Simulation summary

4H-SiC (space group #186), As–Mg complex (As_Si–Mg_Si), 4H polytype, charge +1, spin 1, on the hexagonal site of Si and the quasi-cubic site of Si, about Cs symmetry, nucleus: Si with 4 C at 1.85 to 1.88 Å, 1.85 Å from the atom with the most spin, mean of 2 alike by PBEsol on HSE06 geometries (remark: the isotropic part lacks core polarization) → ²⁹Si isotropic hyperfine coupling constant 8.27 MHz, ²⁹Si anisotropic HFCC A_aniso (A∥ = A_iso + 2A_aniso) -0.36 MHz
zinc-blende SiGe (space group F-43m), interstitial W, an ordered alloy, charge +1, spin 1/2, about C3v symmetry, nucleus: Si with 4 Ge at 2.39 to 2.40 Å, 4.62 Å from the atom with the most spin, mean of 3 alike by PBEsol on HSE06 geometries (remark: sensitive to the k-mesh; the isotropic part lacks core polarization) → ²⁹Si isotropic hyperfine coupling constant -5.43 MHz, ²⁹Si anisotropic HFCC A_aniso (A∥ = A_iso + 2A_aniso) -0.41 MHz
diamond cubic Si (space group Fd-3m), Au on Si's site next to Bi on Si's site, charge -1, spin 1/2, about C1 symmetry, nucleus: Si with 3 Si at 2.32 to 2.36 Å and 1 Au at 2.38 Å, with the most spin by HSE (remark: the isotropic part lacks core polarization) → ²⁹Si isotropic hyperfine coupling constant -109 MHz, ²⁹Si anisotropic HFCC A_aniso (A∥ = A_iso + 2A_aniso) -24.7 MHz
α-quartz SiO₂ (space group #154), Hf–Cu complex (Hf_Si–Cuᵢ), charge 0, spin 1/2, about C1 symmetry, nucleus: Si with 4 O at 1.59 to 1.62 Å, 4.72 Å from the atom with the most spin by PBEsol on HSE06 geometries (remark: this charge is never the stable one; the isotropic part lacks core polarization) → ²⁹Si isotropic hyperfine coupling constant -8.01 MHz, ²⁹Si anisotropic HFCC A_aniso (A∥ = A_iso + 2A_aniso) -0.30 MHz
sinoite (Si₂N₂O), Ni replacing Si, charge +1, spin 5/2, about C1 symmetry, nucleus: Si with 1 O at 1.61 Å and 3 N at 1.71 to 1.76 Å, 3.12 Å from the atom with the most spin by DD-PBE0 on HSE06 geometries (remark: the isotropic part lacks core polarization) → ²⁹Si isotropic hyperfine coupling constant 4.76 MHz, ²⁹Si anisotropic HFCC A_aniso (A∥ = A_iso + 2A_aniso) -0.31 MHz